{"compound": "MnRh", "space_group": "Pm-3m", "method": "MS-PBEl", "remark": "not the ground state", "magnetic moment [μB/atom]": 0.0}
{"compound": "δ-tungsten carbide", "system": "(112̄0) biaxial strain, ε = -3%", "method": "PBEsol", "average DOS within approximately ±0.2 eV of the Fermi level [states/eV per atom]": 0.152, "average electron speed at the Fermi level [10⁵ m/s]": 5.635, "E_strain [meV atom⁻¹]": 55.86, "average in-plane stress (σ_xx + σ_yy)/2 (tensile > 0) [GPa]": -29.97}
{"compound": "Si3GeN4", "space_group": "Pm", "method": "r2SCAN", "electron band mass [m₀]": 0.43}
{"compound": "Ga₃Al₂Bi₃Sb₂", "space_group": "C2, No. 5", "method": "r2SCAN", "enthalpy of formation [eV/atom]": -0.1}
{"compound": "NaLiSrSe2", "space_group": "P3m1", "method": "r2SCAN", "ρ [g cm⁻³]": 3.551, "average nearest-neighbor distance ⟨d_NN⟩ [angstrom]": 2.837, "average distance between Li and its 4 nearest neighbours [angstrom]": 2.783, "average distance between Na and its 4 nearest neighbours [angstrom]": 2.785}
{"compound": "3R-WS2", "space_group": "R3m", "system": "+0.5% uniaxial strain along [11-20]", "lab value": "unstrained WS2 (3R, R3m): smallest direct gap 2.06 eV (77 K, A exciton transition energy, exciton binding not added)", "method": "r2SCAN0", "calculated smallest direct gap [eV]": 3.067}
{"compound": "Zr3Se4Te2", "space_group": "P-3m1", "method": "rVV10", "enthalpy of formation [eV/atom]": -1.2}
{"compound": "Cu₂HgSnSe₃Te", "space_group": "Cm, No. 8", "system": "(010) biaxial strain, ε = -1%", "method": "PET-OMAD-S (machine-learned potential)", "remark": "without LO-TO splitting", "highest-frequency Γ mode without LO–TO splitting [cm-1]": 218}